Simulation summary

two-atom system of uncharged Pd and La in free space, lowest electronic state found, the interaction energy over the bare nuclei's repulsion by scalar-relativistic r2SCAN (remark: not checked against measurements; r2SCAN's free La atom has a configuration that isn't the lowest in CCSD(T)) -> screening function χ at an internuclear separation of 1.8 Å 5.55e-05, screening function χ at an internuclear separation of 2 Å -0.000138, screening function χ at an internuclear separation of 2.2 Å -0.000221
the gas-phase dissociative ionization e⁻ + CrBr4 → CrBr3 + Br⁺ + 2 e⁻ by CCSD(T)//ωB97X-D3(BJ) (remark: not checked against measurements; some of this molecule's thresholds have a large triples correction) -> thermochemical onset at 0 K 13.71 eV
the aqueous cleavage of the Si-O bond of Si(CH2SiH3)(OH)2-OSiH3 (a cluster model of a low-k film or a silane's monolayer) by OH⁻, 3 further explicit waters, etchant at 1 mol/L, associative path by ωB97M-V/SMD//B3LYP-D4 (remark: this method missed its lab check) -> Gibbs free energy barrier at 25 °C (largest rise from the reactants or any preceding minimum) 63.8 kJ/mol, common logarithm of the transition-state theory (TST) rate per bond per second in 1 molar etchant at 25 °C 1.6, per-bond log_10(k_TST/L mol⁻¹ s⁻¹) at 25 °C in the dilute limit 4.7
two-atom system of uncharged Al and Pb in free space, lowest electronic state found, relative to the separate atoms by scalar-relativistic ωB97M-V (remark: not checked against measurements) -> pair interaction energy at an interatomic distance of 0.6 Å 892.9 eV, pair interaction energy at an interatomic distance of 0.7 Å 539.8 eV, pair interaction energy at an interatomic distance of 0.8 Å 339.0 eV, pair interaction energy at an interatomic distance of 0.9 Å 213.3 eV
wurtzite AlN with In on 33.3% of the cation sites, (0001) film at +1% biaxial strain, one quasi-random Al32In16N48 cell by PBEsol (remark: the same calculation in r2SCAN+rVV10 missed its lab check) -> ε∞ perpendicular to c 5.53, out-of-plane optical dielectric constant (parallel to c) 5.78
bare Ru(0001), reaction MoO2Cl2 → MoO2Cl* + Cl* at a full inhibitor layer of 3-hexyne (bound by hexyne → C6H9* + ½ H2; 3.2 per nm²), 1.57 nm² cell, gas at 10 Pa by transition-state theory on optB88-vdW//r2SCAN+rVV10 (remark: not checked against measurements; no saddle was found; the product can fall back, so it assumes a further step that takes 1 s; the products lie above the transition state; with estimated vibrations) -> log10 of the net turnover frequency in s⁻¹ at 250 °C, neglecting competing reactions -16.1, log10 of the net turnover frequency in s⁻¹ at 400 °C, neglecting competing reactions -15.5, log10 of the net turnover frequency in s⁻¹ at 550 °C, neglecting competing reactions -15.1
NbSi2(10-12) slab (space group P6_422), outer planes as cut: Si/NbSi/Nb/NbSi at depths of 0.0/0.4/0.8/1.3 Å by r2SCAN+rVV10//rev-vdW-DF2 (remark: not checked against measurements) -> surface energy γ (at mid-range chemical potentials) 2.88 J m-2
CC(O)CHCO* dissociation into CHC(C)O* and CO* on Rh(211) by rev-vdW-DF2 (remark: not checked against measurements) -> ΔE_rxn (species adsorbed separately) -0.79 eV
a shorted capacitor of polar (Pca21) ZrO2 (001) between Mo(110) electrodes, 6 cation planes thick, bcc Mo strained to fit the film, abrupt single-domain model, polarization counted from cubic fluorite by r2SCAN+rVV10 (remark: not checked against measurements; the film is so thin that its interfaces distort its middle) -> Ez in the film (+z along the out-of-plane polarization) -0.9 MV/cm
dried amorphous SiO2, with strained, exposed Si and 1.4 free OH per nm², surface O atom (bonded to Si, and to Hf of the adsorbate; 0.2 Å below the adsorbate-free surface's top heavy atom) beside reacted HfI4 (inserted into a surface Si-O bond), coverage 0.69 per nm² by r2SCAN on r2SCAN+rVV10 geometries (remark: one small patch, and a learned potential made the glass; the surface is metastable, as it has a lower form; other products may be lower) -> ground-state Bader charge of O -1.42 e, O Bader charge (core-hole state, incl. hole charge) -0.85 e
c-BN, P at the B position (P_B), neutral, 1e20 defects/cm³, 300 K, relaxation-time approximation by PBEsol (partly with r2SCAN force constants) + T-matrix and Boltzmann transport (remark: the same calculation in r2SCAN missed its lab check; from a small supercell, whose images affect the defect strongly) -> 50% accumulation frequency of the lattice thermal conductivity 5.9 THz, phonon mean free path (MFP) at which cumulative κ reaches 50% of the total 390 nm
one Cr adatom on free-standing monolayer 1H-MoS2 with a 21.8° pentagon/heptagon tilt grain boundary (S-S bonded) by RPBE on r2SCAN+rVV10 geometries (remark: not checked against measurements; assumes that the spin changes freely; leaving the opening costs more) -> penetration barrier through the sheet from the most stable site 1.37 eV
F atom loss from gaseous (SiF3)2O to form SiF3OSiF2, parent molecule: hexafluorodisiloxane by B2GP-PLYP-D3(BJ)//ωB97X-D3(BJ) (remark: not checked against measurements) -> D_0 6.96 eV
gaseous TaH4⁻, triplet, anion of: tantalum tetrahydride by ωB97M-V//ωB97X-D3(BJ) (remark: the singlet is spin-contaminated, so the true gap is probably about twice this) -> ΔE(triplet → singlet) excluding zero-point energy 0.31 eV
amorphous In-Zn mixed oxide with a molar In-to-Zn ratio of 5:1, Zn atom (bonded to 5 O; 2.87 Å from the defect) at an O vacancy holding one H (charge +1; as H on metal; the missing O was bonded to 4 In; nearest metals In at 2.2 Å, In at 2.3 Å, In at 2.5 Å, In at 2.7 Å and Zn at 2.9 Å) by HSE06 on r2SCAN geometries (remark: such values missed their lab check; a learned potential made the glass; the sign means little, as η is near 1) -> ⁶⁷Zn quadrupolar coupling constant C_Q 25.1 MHz
low-density a-InGaZnO4 model with ρ = 5.24 g·cm⁻³, O atom (bonded to 1 In, 1 Ga and 1 Zn at 1.83 to 2.13 Å), defect-free, quenched sample 6 by r2SCAN with semicore states (remark: such values missed their lab check; a learned potential made the glass) -> NQCC C_Q for ¹⁷O 5.16 MHz
polar orthorhombic (Pca21) Hf0.5Zr0.5O2 with Pb on 6.25% of the cation sites and compensating vacancies on 3.12% of the O sites, stress-free, one quasi-random Hf15Zr15Pb2O62 cell, single domain, axis 1 the long one and 3 along the polarization as counted from fluorite by r2SCAN+rVV10 (remark: not checked against measurements) -> elastic modulus C44 87 GPa, elastic modulus C55 84 GPa, elastic modulus C66 109 GPa
a-In–Ga–Zn–O with cation ratio In:Ga:Zn = 2:3:1, O atom (bonded to 1 In, 2 Ga and 1 Zn; 2.73 Å from the defect) at an O vacancy (charge 0; the missing O was bonded to 1 In and 2 Ga; nearest metals Ga at 1.5 Å, Ga at 1.5 Å, In at 2.3 Å, Ga at 2.7 Å and Ga at 3.5 Å) by r2SCAN (remark: such values missed their lab check; a learned potential made the glass; the sign means little, as η is near 1) -> NQCC C_Q for ¹⁷O -3.11 MHz, electric-field-gradient (EFG) asymmetry η 0.91
S at the Σ5 symmetric tilt grain boundary with [001] tilt axis and (310) GB plane in bcc Mo, most stable interstitial site, one solute atom per 0.78 nm² by r2SCAN (remark: this method missed its lab check) -> energy change on moving the solute from a substitutional site in bulk Mo to the segregation site -2.25 eV
amorphous HfO2 with 6.7 OH per nm², reaction [C4H9O3P]H* + Hf(MeCp)2Me(OMe) → [C4H9O3P]Hf(MeCp)2(OMe)* + CH4 (Hf(MeCp)2Me(OMe) = methoxo(methyl)bis(methylcyclopentadienyl)hafnium) at a full inhibitor layer of butylphosphonic acid (bound by BuPO3H2 + OH* → PC4H10O3* + H2O; 3.3 per nm²), less one molecule per cell,, 1.19 nm² cell, gas at 10 Pa by transition-state theory on ωB97M-V//r2SCAN+rVV10 (remark: not checked against measurements; an unconfirmed saddle; one patch of a glass that a learned potential made; with estimated vibrations) -> log10 of the net turnover frequency in s⁻¹ at 150 °C, neglecting competing reactions -0.2, log10 of the net turnover frequency in s⁻¹ at 250 °C, neglecting competing reactions -0.1, log10 of the net turnover frequency in s⁻¹ at 350 °C, neglecting competing reactions -0.3
wurtzite ZnO(0001) slab prefluorinated with 5.6 bridge-site F/nm² and then modified by substituting 2 F for each of 5.5 O/nm², 1.08 nm² cell by r2SCAN+rVV10 (remark: the polar slab has an unscreened field) -> average Bader charge of added F bonded to 4 Zn, at least one of which lies more than 0.6 Å above it -0.79 e, ⟨d(F–Zn)⟩ for added F with 4-fold Zn coordination and at least one bonded Zn more than 0.6 Å above it 2.194 Å
a-In–Ga–Zn–O with cation ratio In:Ga:Zn = 2:1:1, O atom (bonded to 2 In and 1 Zn; 3.34 Å from the defect) at an O vacancy holding one H (charge +1; as H on metal; the missing O was bonded to 4 In; nearest metals In at 2.0 Å, In at 2.3 Å, In at 2.5 Å, In at 2.7 Å and In at 3.6 Å) by LAK on r2SCAN geometries (remark: such values missed their lab check; a learned potential made the glass; the sign means little, as η is near 1) -> NQCC C_Q for ¹⁷O -3.28 MHz
wurtzite GaN with Ca on 16.7% of the cation sites and Ti on 16.7% of the cation sites, stress-free, one quasi-random Ga32Ca8Ti8N48 cell, single domain by HSE06 (remark: not checked against measurements) -> e33 piezoelectric coefficient 1.00 C/m2, e31 piezoelectric coefficient -0.46 C/m2, e15 piezoelectric coefficient -0.24 C/m2, effective piezoelectric stress coefficient e31,f of a clamped film -0.90 C/m2
gaseous CH2=C=CH2, name: allene by PBE0-D3(BJ)//ωB97X-D3(BJ) -> IP_vert 10.04 eV, adiabatic ionization potential 9.40 eV